Simulation summary

We ran HSE06 on zircon-type ScVO4 (I41/amd) (+3% biaxial strain in the (110) plane, other dimensions held) and found that its mean nearest-neighbor separation is 1.790 Å, its shortest O–X distance (X in the first shell) is 1.710 Å and its longest O–X distance (X = first-shell neighbor) is 1.710 Å. We ran r2SCAN on Ti3Co4Cu (R-3m, no. 166) and found that its unit-cell parameter a is 4.092 Å, its c-axis length is 20.12 Å, its crystal density is 7.562 g/cm³ and its mean nearest-neighbor separation is 2.446 Å. When Ni12AlSi3 (P4/mmm, no. 123) (+1.5% strain applied along the [001] axis) is calculated with r2SCAN, the mean transverse normal strain is -0.503 %. We ran MEAM (force field) on VPd5 (Cmmm) (-0.8% biaxial strain in the (100) plane) and found that its average volume per atom is 14 Å³ per atom. When B6As5Sb (Pm, no. 6) is calculated with PBEsol (remark: doubtful), the effective mass of electrons is 0.29 mₑ. When Zn3HgS2Se2 (R3m) is calculated with SevenNet-0 (machine-learned potential), the shear modulus (VRH average) is 20.58 GPa, the Hill Young's modulus EH is 55.04 GPa, the C11 is 88.09 GPa, the C12 is 41.90 GPa, the C13 is 36.48 GPa and the C33 is 101.6 GPa. We ran PET-OMAD-S (machine-learned potential) on Ga2Al4AsBi5 (P3m1, no. 156) (with the lattice vectors of Ga2Al4AsSb5) and found that its bulk modulus K is 62 GPa. When Nb2PtAg3 (Pmm2, no. 25) is calculated with OFR2 (remark: doubtful: it includes the strain energy of another functional's geometry), the formation energy per atom is 0.0 eV/atom. We ran r2SCAN on GaAlN2 (Pca2_1, no. 29) and found that its average volume per atom is 11 Å³ per atom. We ran r2SCAN on Ni5Sn (R32, no. 155) (non-spin-polarized) (remark: doubtful: it includes the strain energy of another functional's geometry) and found that its E − E(FM start) is 7.32 meV per Ni atom. We ran TASK on ZrNb2MoGe4 (R-3m, no. 166) and found that its electronic DOS in a window of about ±0.2 eV centered on the Fermi energy is 0.827 states/eV per atom. We ran r2SCAN+rVV10 on CH3PbNO (Pnma) and found that its calculated smallest direct gap is 3.744 eV. When Ta8Pt (I4/mmm, no. 139) is calculated with rSCAN, the electronic DOS in a window of about ±0.2 eV centered on the Fermi energy is 0.714 states/eV per atom. We ran PBEsol on Ru6CoNi (Pm-3) and found that its electronic DOS in a window of about ±0.2 eV centered on the Fermi energy is 1.303 states/eV per atom, its spin polarisation near the Fermi level is 7.75 % and its maximum atom-resolved spin moment is 0.853 μ_B. We ran r2SCAN on Sc2TiCu (P4/mmm, no. 123) (-0.5% strain applied along the [001] axis) and found that its unit-cell parameter a is 3.118 Å, its c-axis length is 7.765 Å, its crystal density is 4.428 g/cm³, its mean nearest-neighbor separation is 2.878 Å, its shortest Sc–X distance (X in the first shell) is 2.815 Å and its longest Sc–X distance (X = first-shell neighbor) is 3.118 Å. We ran BEEF-vdW on CaInF6 (Fm-3m, no. 225) (ε_biax = -3% in the (001) plane) (remark: doubtful: the average over energy may be far from the value at the Fermi level itself, and can even change the other way) and found that its electronic DOS in a window of about ±0.2 eV centered on the Fermi energy is 1.757 states/eV per atom.